DFT results

## Y$_2$HfIn$_3$ in P4/mmm, No. 123, in the unit cell of Sc$_2$HfIn$_3$
DFT-PBEsol results
electronic DOS in a window of about ±0.2 eV centered on the Fermi energy: 0.811 states/eV per atom
direction-averaged Drude plasma frequency: 4.223 eV
unscreened plasma energy in the basal plane: 4.726 eV
Drude ħω_p (c-axis component): 2.973 eV
product of resistivity and electron mean free path, averaged over directions: 12.78 10⁻¹⁶ Ω m²
basal-plane resistivity scaling figure of merit (ρ$_{0λ}$): 10.04 10⁻¹⁶ Ω m²

## CuAu$_2$BiIn in P3m1, No. 156
DFT (LDA) results
electronic DOS in a window of about ±0.2 eV centered on the Fermi energy: 0.342 states/eV per atom

## WMo$_2$Al in P4$_2$/mmc, No. 131
DFT-PBEsol results
electronic DOS in a window of about ±0.2 eV centered on the Fermi energy: 0.438 states/eV per atom
Voigt–Reuss–Hill shear modulus: 137.2 GPa
E$_{VRH}$: 347.7 GPa
C$_{11}$: 477.5 GPa
C$_{12}$: 140.6 GPa
C$_{13}$: 127.1 GPa

## TaTi2AlB in P4/mmm
DFT (LDA) results
electronic DOS in a window of about ±0.2 eV centered on the Fermi energy: 0.581 states/eV per atom
Voigt–Reuss–Hill shear modulus: 93.80 GPa
E$_{VRH}$: 235.9 GPa
C$_{11}$: 332.9 GPa
C$_{12}$: 54.70 GPa
C$_{13}$: 76.22 GPa

## YCu$_2$As$_2$ in P$\bar{3}$m1, No. 164
WC results
electronic DOS in a window of about ±0.2 eV centered on the Fermi energy: 0.457 states/eV per atom

## TiNbVW in F$\bar{4}$3m, No. 216
DFT-HSE06 results
electronic DOS in a window of about ±0.2 eV centered on the Fermi energy: 1.292 states/eV per atom
mean Fermi speed: 4.608 10⁵ m/s

## FeNbF$_6$ in Fm$\bar{3}$m, No. 225
LDA+U results
electronic DOS in a window of about ±0.2 eV centered on the Fermi energy: 0.594 states/eV per atom
spin polarization near the Fermi level: -100 %
highest spin moment of any atom: 3.837 μ_B

## RuRh$_2$Ag in P3m1, No. 156, in the unit cell of RuCo$_2$Ag
TASK results
electronic DOS in a window of about ±0.2 eV centered on the Fermi energy: 1.119 states/eV per atom
mean Fermi speed: 3.645 10⁵ m/s